Computed values

gaseous Ru(PMe3), name: (trimethylphosphine)ruthenium by ωB97M-V//ωB97X-D3(BJ) (remark: not checked against measurements) -> ionisation energy (vertical) 5.86 eV, adiabatic ionization energy (AIE) 5.64 eV
a-InGaZnO$_{4}$ (cooling rate 270 K/ps), Zn atom (bonded to 3 O; to 4 O without the defect; 1.83 Å from the defect) at an O vacancy (charge 0; the missing O was bonded to 1 In, 1 Ga and 2 Zn; nearest metals Zn at 1.8 Å, Ga at 1.9 Å, In at 2.0 Å, Zn at 2.5 Å and Zn at 3.7 Å) by DFT-r2SCAN (remark: such values missed their lab check; a learned potential made the glass) -> C_Q(⁶⁷Zn) -19.2 MHz, EFG asymmetry parameter η 0.61
mono-H-terminated Si(100)-(2×1) (one H bonded to each dimer atom), etch step (*Si)2(*SiH)SiF + HF(g) + H2O(g) → (*Si)2SiF2 + *SiH2 + H2O(g) (HF breaking the Si-Si dimer bond, with H2O as the proton's relay), surface unit cell of 1.18 nm² by transition-state theory on r2SCAN+rVV10 (remark: this method missed its lab check on barriers) -> log10(k/s⁻¹) from the adsorbed state at 25 °C -4.7, log10(k/s⁻¹) from the adsorbed state at 250 °C 2.0, log10(k/s⁻¹) from the adsorbed state at 600 °C 5.6
SO2 adsorbed on bare C54-TiSi2(001), coverage 0.64 per nm², intact by rev-vdW-DF2 (remark: the thin slab distorts; the surface is metastable, as it has a lower form; at best metastable, as a reacted form is lower in r2SCAN+rVV10) -> shortest bond from adsorbate O to surface Ti 2.03 Å
interstitial H in a metal/insulator/metal stack of amorphous HfO$_{2}$ between W(110) electrodes, with 6.2 more O per nm², electrode side of interface 1, 3.8 Å from the interface, 8.8×10¹³ /cm² by DFT-r2SCAN (remark: one site in one model; not checked against measurements) -> ΔE$_{f}$ at the gate-electrode Fermi level, H$_{2}$ molecules as reference 0.76 eV
wurtzite GaN, palladium replacing gallium, net magnetization 2 μB (q = +1), 3 μB (q = 0) by HISS (remark: such barriers missed their lab check, and real ones can be far lower) -> classical activation energy for hole capture at charge 0, from the CC diagram 0.01 eV, hole capture barrier from Marcus theory (initial charge state 0) 0.01 eV
Cu in No. 225, interstitial C paired with Ti substituting for Cu, 108-site supercell, pair separation 4.08 Å, 1 common host neighbor, C coordinated by 6 Cu by PBEsol on rescaled r2SCAN geometries (remark: not checked against measurements) -> E$_{bind}$ (> 0 attractive, < 0 repulsive) -0.011 eV
C in No. 227, [11$\bar{2}$] shear on (111) at fixed hydrostatic p = 4 GPa, other σ$_{ij}$ relaxed, σ and ε taken with respect to the unsheared state at p by DFT-r2SCAN -> volume strain ε$_{V}$ under 21% applied shear strain 1.0 %, volume strain ε$_{V}$ under 24.5% applied shear strain 1.3 %, volume strain ε$_{V}$ under 28% applied shear strain 1.5 %, volume strain ε$_{V}$ under 31.5% applied shear strain 2.0 %, volume strain ε$_{V}$ under 33.2% applied shear strain 2.3 %